formula	symmetry	functional	remark	energy of formation [eV per atom]	measured
HfNb₃O₈	Pmm2	WC	doubtful: it includes the strain energy of another functional's geometry	-2.69	-
Pb₃ZrHf₂O₉	Pm	TPSS	doubtful: it includes the strain energy of another functional's geometry	-2.62	-
TiNiAl2	Fm-3m	PET-OMat-S (machine-learned potential)	-	-0.33	-
FeNi₃GaAl₃	P4mm	LDA	-	-0.58	-
WS₂ (tungsten disulphide)	P4₂/mnm	PBEsol	-	-0.47	WS2 (C7, P63/mmc): formation enthalpy = -259.4 kJ/mol (298.15 K)
NiPt₃Ge₂Si₂	Pm	PBE	-	-0.53	-
HfCl₃ (hafnium(III) chloride)	P3̄1m	rSCAN	doubtful: it includes the strain energy of another functional's geometry	-1.89	HfCl3 (phase not stated): formation enthalpy = -195 kcal/mol (298 K)
AgGeF6	P-1	r²SCAN	doubtful: it includes the strain energy of another functional's geometry	-2.09	-
KSrFe₄As₄	C2/m	PBE	-	-0.31	-
SiO₂ (silicon dioxide)	Pna2₁	LDA	-	-3.14	SiO2 (α): formation enthalpy = -910.7 kJ/mol (single crystal, 298.15 K, calorimetry)
beta-germanium(IV) nitride	-	PBE	-	-0.06	Ge3N4 (phase not stated): formation enthalpy = -15.1 kcal/mol (298 K)
LiTaF3	P63/mmc	r²SCAN	-	-2.05	-